When the gas-phase reaction GaF3(NCMe) → GaF3 + MeCN (NCMe: acetonitrile) is calculated with a collision-limit estimate on ωB97M-V//PBE0-D3(BJ) (remark: not checked against measurements), the log10 of an upper bound on the high-pressure rate constant in s⁻¹ (200 °C) is 4.8, the log10 of an upper bound on the high-pressure rate constant in s⁻¹ (300 °C) is 7.0 and the log10 of an upper bound on the high-pressure rate constant in s⁻¹ (400 °C) is 8.4.
We ran harmonic transition-state theory on optB88-vdW//rev-vdW-DF2 on cleavage of hydrogen from surface-bound AlH₂Br, with AlHBr and H both staying adsorbed, on Al₃Ti(110) terminated by aluminum (remark: the same calculation in rev-vdW-DF2 missed its lab check on barriers) and found that its log10 of the forward rate constant in s⁻¹ (200 °C) is 9.4, its log10 of the forward rate constant in s⁻¹ (300 °C) is 10.1, its log10 of the forward rate constant in s⁻¹ (400 °C) is 10.6, its log10 of the backward rate constant in s⁻¹ (300 °C, per site at unit coverages) is 10.5 and its log10 of the reaction probability per collision from the gas (300 °C) is 0.0.
When a carbon dangling bond with three silicon back bonds near the interface between SiO₂ and the polar surfaces of 4H-SiC (0.8 Å into the 4H-SiC from interface 2, the C face, (000-1), of 4H-SiC against SiO2, total charge +1, reaction: among the atoms of C-H + H on an anion, a step that breaks C-H and C-H and forms H-H) is calculated with HSE06 (remark: one path at one site in one model; this method missed its lab check), the reaction energy (final less initial state) is 2.03 eV.
We ran r2SCAN on Ru on In's site in bixbyite In2O3 in Ia-3 (on the 8a site with 6 O neighbours at a mean 2.18 Å) and found that its distance from the Ru atom to its nearest neighbour, O (charge +2) is 1.98 Å, its displacement of the Ru atom from the lattice site (charge +2) is 0.00 Å, its distance from the Ru atom to its nearest neighbour, O (charge +1) is 2.03 Å and its displacement of the Ru atom from the lattice site (charge +1) is 0.00 Å.